Simulation summary

Compound & Space group & System & Functional & Volume [A^3/atom] \\
\hline
ZnSnCl$_{6}$ & R$\bar{3}$ & - & SevenNet-l3i5 (machine-learned potential) & 23.9 \\
CsPb2F5 & I4/mmm & -0.8% uniaxial strain along [100] & r2SCAN+rVV10+SOC & 18.5 \\
TlGaCl$_{5}$F & P1 & - & BLYP & 25.5 \\
IrNi7 & Fm-3m & - & AM05 & 10.9 \\
Hf$_{3}$Cu$_{2}$ & I4/mmm & pressurized to 4 GPa & SOGGA11 & 18.3 \\
K$_{2}$InScS$_{4}$ & P$\bar{3}$m1 & - & PET-MAD-S 1.6 (machine-learned potential) & 23.5 \\
Ti$_{6}$As & P$\bar{3}$1m & - & DFT-r2SCAN & 18.5 \\
Ga2Si2O7 & C2/m & - & SevenNet-l3i5 (machine-learned potential) & 10.7 \\